When an iridium-on-gallium substitution in InGaZnO4 (indium gallium zinc oxide) [No. 10] (Ga and Zn ordered in rows, charge +2, atom: Ga with 5 O at 1.86 to 2.39 Å, 3.2 Å from the defect) is calculated with PBEsol ΔSCF on r²SCAN geometries (remark: such values missed their lab check, which had only other elements), the ΔBE(Ga 2p) vs. defect-free bulk is 0.80 eV.
We ran HISS on a copper interstitial defect in alpha-quartz SiO2 [No. 154] (net spin moment: 0 μB for charge +1, 1 μB for charge 0) (remark: one charge is never the lowest (negative U); one vibration describes it poorly; from an extrapolated curve; such barriers missed their lab check, and real ones can be far lower) and found that its electron capture barrier Eb (classical, CCD, initial charge state q = +1) is 0.01 eV and its electron capture barrier from Marcus theory (initial charge state +1) is 0.09 eV.
We ran transition-state theory on optB88-vdW//r²SCAN+rVV10 on the reaction O-[C4H12NSi]* + HfCp2Cl2 → O-Hf(C5H5)2Cl* + [C4H12NSi]Cl (HfCp2Cl2 = dichlorobis(cyclopentadienyl)hafnium) at a full inhibitor layer of bis(dimethylamino)dimethylsilane (bound by SiMe2(NMe2)2 + H* → SiC4H12N* + C2H7N; 1.7 per nm²), less one molecule per cell, on non-crystalline HfO2 with 6.7 surface OH groups per square nanometer (A = 1.19 nm², P = 10 Pa) (remark: not checked against measurements; an unconfirmed saddle; one patch of a glass that a learned potential made; with estimated vibrations) and found that its log10 of net reaction events per site per second at 150 °C, disregarding competing reactions is -16.8, its log10 of net reaction events per site per second at 250 °C, disregarding competing reactions is -11.2 and its log10 of net reaction events per site per second at 350 °C, disregarding competing reactions is -9.0.